Computed values

With HSE06 hybrid DFT, we obtain for the Mn_Ga–Sn_Ga complex in wurtzite gallium(III) nitride (P6_3mc) (charge +1, spin 2, about C1 symmetry, nucleus: Ga with 4 N at 1.94 to 1.95 Å, 3.12 Å from the atom with the most spin, mean of 2 alike) (remark: the isotropic part lacks core polarization) an isotropic ⁶⁹Ga hyperfine coupling a of 13.9 MHz and an axial ⁶⁹Ga hyperfine coupling b (A∥ = a + 2b) of 0.95 MHz. With HSE06 hybrid DFT, we obtain for N_i in wurtzite aluminum nitride (P6_3mc) (net spin 2 μB at charge +1 and 1 μB at charge 0) (remark: such energies were too low in their lab check) a vertical emission energy if radiative (electron capture at charge +1) of 2.16 eV, a vertical photoionization energy (electron release from charge 0) of 4.69 eV, a vertical emission energy if radiative (hole capture at charge 0) of 0.90 eV and a vertical photoionization energy (hole release from charge +1) of 3.44 eV. With HSE06 hybrid DFT, we obtain for H interstitial in amorphous In-Sn-O (In:Sn = 9:1) (153-atom sample no. 1, Fermi level at the conduction band minimum, against ½H2) (remark: a learned potential made the glass; not checked against measurements) a formation energy at the most stable site (charge +1) of -1.80 eV and a formation energy at the most stable site (charge -1, counting only the hydride at -1) of 1.51 eV. With transition-state theory on ωB97M-V//r2SCAN+rVV10, we obtain for the reaction O-H* + O-NbCl4* → (O)2NbCl3* + HCl (later ligand exchange; following O-H* + NbCl5 → O-NbCl4* + HCl; the grafted Nb is bonded to one O and one OH of the surface) on amorphous SiO2 with 4.1 OH/nm² (1.45 nm² cell) (remark: r2SCAN+rVV10 missed its lab check on barriers; a higher saddle may lie on the way; one patch of a glass that a learned potential made; the products lie above the transition state) a log10 of the rate constant of crossing the barrier in s⁻¹ (100 °C) of 5.1, a log10 of the rate constant of crossing the barrier in s⁻¹ (200 °C) of 6.7, a log10 of the rate constant of crossing the barrier in s⁻¹ (300 °C) of 7.6 and a log10 of the rate constant of crossing the barrier in s⁻¹ (400 °C) of 8.3.